Simulation summary

With one-shot HSE06 on r2SCAN+rVV10 orbitals and geometries, we obtain for a substrate-free HfO₂ film 6 cation layers thick, cut parallel to the (1̄01) plane of the monoclinic P21/c crystal (clean surface) (remark: this method missed its lab check; the k-mesh can miss a band edge) an ionisation energy (from the bulk band edge, mean of both faces) of 7.55 eV.
Calculations on the recoil ejection of Mo from the surface of initially adsorbate-free Mo(110) slab with H added at an areal density of 3.6 nm⁻² (kick along the outward normal to the Mo atom, which has 10 Mo-Mo and 1 Mo-H bonds to the surface and lies 1.07 Å below the highest atom, 0.84 nm² cell at 0 K, one trajectory after a recoil of 8.206 eV) with r2SCAN molecular dynamics yield a greatest force pulling the Mo back of 2.84 eV/Å, a rise of the Mo at the greatest force of 0.72 Å, an angle of its flight from the normal (as the Mo comes clear) of 9 degrees, a kinetic energy of its lateral motion (as the Mo comes clear) of 0.01 eV, a kinetic energy of the slab (as the Mo comes clear) of 0.27 eV and a largest displacement in the slab (as the Mo comes clear) of 0.27 Å.
Calculations on a beryllium-on-indium substitution in ZnInGaO₄ (R3m, rhombohedral) (ordered approximant, charge state q = -1, with Be off-centering, 1 x 10^20 defects per cm³, electron–phonon scattering not included) with HSE06 (partly with r2SCAN force constants) + T-matrix and Boltzmann transport (remark: the same calculation in r2SCAN missed its lab check on dopants that give free carriers; the real, disordered material conducts heat much less well) yield a mean phonon-defect scattering rate from the mass change alone (0.5 THz) of 0.012 ns⁻¹, a mean phonon-defect scattering rate from the mass change alone (1 THz) of 0.17 ns⁻¹, a mean phonon-defect scattering rate from the mass change alone (1.5 THz) of 0.84 ns⁻¹, a mean phonon-defect scattering rate from the mass change alone (2 THz) of 1.9 ns⁻¹, a mean phonon-defect scattering rate from the mass change alone (3 THz) of 12 ns⁻¹ and a mean phonon-defect scattering rate from the mass change alone (4 THz) of 30 ns⁻¹.
With scalar-relativistic MP2, we obtain for a pair of neutral F and Ni atoms in vacuum (lowest-energy state found, zero impact parameter, as a function of c.m. collision energy) (remark: not checked against measurements) a distance of closest approach (at 1000 eV) of 0.3956 Å and a distance of closest approach (at 3000 eV) of 0.2521 Å.
With LC-ωPBE-D3(BJ)/SMD//B3LYP-D4, we obtain for the aqueous etch step in which H₃PO₄ breaks the Si-N bond of Si(OH)₂-NH in silicon nitride modeled as the ring cluster Si(OH)₂NH(SiH₂NH)₃ (with 3 extra explicit water molecules and 1 M etchant, via an associative route) (remark: this method missed its lab check) a Gibbs energy of the reactant complex relative to the separated reactants (25 °C) of 14.5 kJ/mol, a Gibbs energy of the first transition state relative to the separated reactants (Si-O forms, 25 °C) of 35.0 kJ/mol, a Gibbs energy of the intermediate relative to the separated reactants (adduct, 25 °C) of 2.6 kJ/mol, a Gibbs energy of the second transition state relative to the separated reactants (Si-N breaks, 25 °C) of 24.3 kJ/mol and a Gibbs energy of the product complex relative to the separated reactants (25 °C) of -40.1 kJ/mol.
Calculations on interstitial As in ferroelectric LiTaO3 (R3c) with hybrid DFT (HSE06) (remark: a lower state may be missing; the host's gap is unsure; the guest may have taken a host atom's site; this method missed its lab check) yield a transition level above valence band (+3/-1) of 4.29 eV and a transition level below conduction band (+3/-1) of 1.20 eV.
With HISS, we obtain for a gallium-vacancy complex (V(Ge)–Ga(Ge)) in Ge (overall spin moment 1 μB when the defect charge is -2, 0 μB when it is -3) a mass-weighted displacement ΔQ between the charge states (-2/-3) of 2.99 amu^½ Å and a largest displacement of an atom between the charge states (-2/-3) of 0.24 Å.
Calculations on bis(cyclopentadienyl)ruthenium adsorbed on a full inhibitor layer of butanal (bound by butanal → C4H7O* + ½ H2; 3.8 per nm²), less one molecule per cell, on bare Ru(0001) surface (1.57 nm² surface unit cell) with transition-state theory on optB88-vdW//r2SCAN+rVV10 (remark: not checked against measurements; with estimated vibrations) yield a Arrhenius activation energy of molecular desorption (250 °C) of 0.91 eV, a log10 of the rate constant of molecular desorption in s⁻¹ (150 °C) of 5.4, a log10 of the rate constant of molecular desorption in s⁻¹ (250 °C) of 7.5 and a log10 of the rate constant of molecular desorption in s⁻¹ (350 °C) of 8.9.